compound	symmetry	functional	result
CH3NH3SnI3	Pm, monoclinic	r2SCAN+rVV10	formation energy -0.4 eV per atom
GaNOSn	Pca2_1, orthorhombic	r2SCAN+rVV10 shifted to the HSE06 gap	calculated onset above band gap 0.57 eV; onset of direct absorption at 10 per μm 3.57 eV; direct absorption at 589 nm 0.00 per μm; efficiency of an ideal solar cell 0.5 μm thick by direct absorption 2.8 %
hafnium zirconium germanide (HfZrGe2)	R-3m, rhombohedral	r2SCAN meta-GGA	absorption of a small sphere in water (400 to 700 nm) 13 μm²/μm³; absorption of a small sphere in water (700 to 1350 nm) 5.1 μm²/μm³
TbCu4Al8 intermetallic	I4/mmm, tetragonal	r2SCAN meta-GGA	wavelength (dip in reflectance) 660 nm; reflectance (dip in reflectance) 63 %